Simulation summary

crystal	symmetry	system	functional	remark	result
Ni substituting for Ti at the (011) twin boundary in C54 TiSi2	-	substituting on the most open Ti site, one solute atom per 1.13 nm², with a the shortest axis and c the longest	DFT-r2SCAN	not checked against measurements	E_seg relative to a substitutional site in bulk TiSi2 (negative if bound) -0.10 eV
SiH3N(CH3)2 on Ni-terminated δ-Ni2Si(100), indexed with b < a < c	-	-	detailed balance with unit sticking on optB88-vdW//rev-vdW-DF2	the same calculation in rev-vdW-DF2 missed its lab check on binding energies; some starts fell apart, so it may be short-lived	lg(k_des/s⁻¹) at T = 200 °C -3.6; lg(k_des/s⁻¹) at T = 300 °C 0.3; lg(k_des/s⁻¹) at T = 400 °C 3.0
CHC on Al/Sc-terminated Al3Sc(111) with 13.8 preadsorbed Al atoms/nm²	-	slab area 1.16 × 10⁻¹⁴ cm² per cell	rev-vdW-DF2	-	q_Bader(ads) -3.17 e; ΔWF on adsorption -0.15 eV; highest unscaled harmonic adsorbate frequency ω_max 2943 cm-1
lone titanium atom on a free-standing one-layer GaSe membrane with one missing Se atom in the top face	-	-	RPBE on r2SCAN+rVV10 geometries	the same calculation in r2SCAN+rVV10 missed its lab check; may not be converged	ΔETS for atom permeation, referenced to the gas-phase atom -2.54 eV; ΔETS for passing through the sheet (ref. adatom on pristine sheet) -1.56 eV
bare TiN(100)	-	(1-ethyl-1,4-cyclohexadiene)(ethylbenzene)ruthenium adsorbed on a full inhibitor layer of 3-hexyne (bound by hexyne → C6H9* + ½ H2; 2.8 per nm²), 1.78 nm² cell	r2SCAN+rVV10	-	minimum interatomic distance between H of the adsorbed molecule and C of the inhibitor layer 2.47 Å; z-position of the precursor Ru relative to the top heavy atom of the undisturbed layer 2.4 Å; net Bader charge on the adsorbed molecule 0.00 e
the reaction Al(CH3)3F* → Al(CH3)3* + F* on Al-terminated RuAl(100)	-	-	RPBE//rev-vdW-DF2	-	forward activation barrier from the adsorbed reactant 0.30 eV
dissociative electron ionisation of isolated WF2(OH) (products: WF2, OH⁺, 2 e⁻)	-	-	ωB97M-V//ωB97X-D3(BJ)	not checked against measurements; a ground state's spin is unsure	thermochemical threshold at 0 K 17.14 eV
amorphous In-Ga-Zn oxide (In:Ga:Zn = 3:1:1)	-	O atom (bonded to 4 In at 2.14 to 2.28 Å), defect-free, quenched sample 2	DFT-r2SCAN	such values missed their lab check; a learned potential made the glass	nuclear quadrupole coupling constant C_Q of ¹⁷O 2.22 MHz; asymmetry parameter η of the electric field gradient tensor 0.34
bare Mo(110)	-	tricarbonyl(trimethylenemethane)ruthenium adsorbed on a full inhibitor layer of trimethoxy(propyl)silane (bound by Si(nPr)(OMe)3 → SiC5H13O2* + CH2O* + ½ H2; 2.0 per nm²), less one molecule per cell,, 1.54 nm² cell	optB88-vdW//r2SCAN+rVV10	not checked against measurements; the adsorbed molecule has taken so much charge that it has all but reacted	adsorption energy for molecular (undissociated) adsorption, negative if favorable -4.69 eV
Si(CH3)2* fragmentation step giving SiCH3* + CH3* on an Co(0001) slab	-	-	harmonic transition-state theory on RPBE//rev-vdW-DF2	-	log10 kf(200 °C) in s⁻¹ 5.3; log10 kf(300 °C) in s⁻¹ 6.5; log10 kf(400 °C) in s⁻¹ 7.4; common logarithm of the rate constant of the back reaction in s⁻¹ per site, at 300 °C and unit coverages 7.1
Mg-doped, O-deficient tetragonal HfO2 (P42/nmc) with Mg on 6.25% of cation sites and compensating vacancies on 3.12% of O sites	-	in-plane cell vectors of the polar phase's (001) plane scaled by 0% biaxial strain, own orientation of lowest energy, one special quasi-random Hf30Mg2O62 cell	DFT-PBEsol	not checked against measurements; the tetragonal cell is distorted, and is tetragonal only on average	minimum pseudocubic lattice parameter 5.023 Å; intermediate pseudo-cubic cell parameter 5.053 Å; longest pseudocubic lattice parameter 5.203 Å
amorphous gallium zinc oxide (1:5 Ga:Zn) with one O replaced by N	-	where the host O had one 1.84 Å bond to Ga and three bonds to Zn of 1.96, 2.06 and 2.15 Å	DD-PBE0	a learned potential made the glass; not checked against measurements, and a related check on crystals missed; one site in one model	E_CBM - E(-/+) 1.94 eV; E(-/+) - E_VBM 1.67 eV
clean (111) surface of copper	-	reaction [C6H3N3]H* + RuO4 → [C6H3N3]ORuO2(OH)* at a full inhibitor layer of benzotriazole (bound by benzotriazole → C6H4N3* + ½ H2; 4.7 per nm²), 1.48 nm² of surface per supercell	r2SCAN+rVV10	not checked against measurements; from a constrained structure, not a true saddle; the adsorbed precursor is ionized, so this holds only at about one per cell	activation energy Ea referenced to the adsorbed state 0.82 eV
gas-phase reaction YCl3(thf) → YCl3 + THF	-	thf: tetrahydrofuran	PBE0-D3(BJ)	not checked against measurements	bond dissociation enthalpy at 298 K 146.4 kJ mol⁻¹; molar reaction entropy Δ_rS_m at 298 K and 1 bar 145 J/(mol K)
Ru (ruthenium metal)	P6_3/mmc, no. 194	randomly placed P atoms on Ru sites, N_defects/N_sites = 6.2/100, static ions, directional average	LDA + Kubo-Greenwood on PBEsol geometries	not checked against measurements	residual electrical resistivity 51.8 uOhm cm; residual electrical resistivity normalized by defect concentration 8.3 μΩ cm per % of sites
Ta (tantalum metal)	Im-3m, no. 229	Ru diffusing interstitially	RPBE on r2SCAN geometries	not checked against measurements; a lower path may be missing; activation energies built on it missed their lab check	migration barrier in all three dimensions 0.28 eV
hydrogen-terminated Si(001)-2×1 surface	-	reaction GeCl2(g) + H* → GeHCl2* (insertion in a surface bond) at a surface Ge atom next to Si, simulation box cross-sectional area: 2.36 nm2	r2SCAN+rVV10	-	Ge-Ge distance at the transition state (a bond that the reaction forms) 2.58 Å; TS bond length of the new Ge-H bond 1.71 Å; saddle-point distance R(Ge···H) of the bond broken in the reaction 1.98 Å; lower limit for the imaginary reaction-coordinate frequency of the activated complex 247 cm-1
F on O's site in amorphous In-Ga-Zn oxide (In:Ga:Zn = 2:2:1)	-	-	HISS	a learned potential made the glass; not checked against measurements; some sites trap no further electrons; some of its traps are shallow in r2SCAN, and may ionise in a larger cell	standard deviation of the ε(+1/-1) transition level across defect sites 0.27 eV
hydrogenated amorphous silicon carbide (SiC:H) with 42% H (modelled as Si40C44H60)	-	one He atom, at one cell's bottleneck, in a ring of 12 Si and 12 C atoms, centred 1.6 Å from the nearest atom of the undisturbed glass, closest contact He to H 1.82 Å	r2SCAN on r2SCAN+rVV10 geometries	not checked against measurements; the glass is a bond-switching model	activation energy for permeation, from the gas phase to the top of the easiest path through the glass 0.67 eV; diffusion barrier (highest point on the lowest-barrier path through the glass, relative to the lowest-energy site) 0.59 eV
SiH(ads) on CoSi2(110), mixed Co–Si termination	-	slab area 1.21 × 10⁻¹⁴ cm² per cell	rev-vdW-DF2	not checked against measurements; at best metastable in rev-vdW-DF2	integral formation energy per adsorbate at 12.4 nm⁻², SiH4(g)/H2(g) references -0.53 eV; integral formation energy per adsorbate at 13.2 nm⁻², SiH4(g)/H2(g) references -0.42 eV; integral formation energy per adsorbate at 14.0 nm⁻², SiH4(g)/H2(g) references -0.35 eV
GaAs:Mg (F-43m, N_Mg = 8.1×10²⁰ cm⁻³, 3.7% of Ga sites)	-	neutral dopants in a periodic supercell, undoped r2SCAN lattice parameters, without SOC	LAK on r2SCAN geometries	not checked against measurements	L-valley energy relative to the conduction band minimum in the undoped host 0.272 eV; L-valley energy shift with respect to the CB edge due to doping 0.017 eV
bare NiAl (110) substrate	-	Cl atom (bonded to Ni and 2 Al of the surface) of reacted SiH3Cl (split into SiH3 (on Ni) and Cl (on Al and Ni)), θ = 1.08 nm⁻²	r2SCAN ΔSCF on r2SCAN+rVV10 geometries	not checked against measurements; other products may be lower	ΔBE(Cl 2p3/2) vs. Cl bonded to Si in SiH3Cl(g) (adsorbate-free surface work function Φ added) -2.69 eV; Cl 2p3/2 XPS shift due to initial-state effects, relative to Si-bound Cl in SiH3Cl vapor, after adding the work function of the surface without adsorbate 0.82 eV; final-state component ΔE_final of the Cl 2p3/2 shift from Cl bonded to Si in SiH3Cl gas, after addition of the work function of the surface without adsorbate -3.51 eV
a-In–Ga–Zn–O with cation ratio In:Ga:Zn = 4:2:3	-	O atom (bonded to 2 In and 1 Zn; 3.19 Å from the defect) at an O vacancy holding one H (charge -1; as H on metal; the missing O was bonded to 1 In, 1 Ga and 2 Zn; nearest metals Ga at 1.7 Å, Zn at 2.1 Å, In at 2.5 Å, Zn at 2.9 Å and Zn at 3.5 Å)	HSE06 on r2SCAN geometries	such values missed their lab check; a learned potential made the glass; it may ionize in a larger cell; metals trap two of the electrons, and in HSE06 such forms are almost never as stable as charge +1	nuclear quadrupole coupling constant C_Q of ¹⁷O 4.65 MHz
O-vacancy defect near the interface of an amorphous SiO2 film on amorphous InGaZnO4 (model #2)	-	layer: amorphous SiO2, distance from interface 2: 0.5 Å, bonded atoms: 1 Si + 2 Zn	DFT-HSE06	one site in one model; shallow levels aren't counted; includes a wider rearrangement of the stack	equilibrium charge state for EF = E_VBM of a-InGaZnO4 2 e; stable charge state with the Fermi level at the conduction band minimum of a-InGaZnO4 0.00 e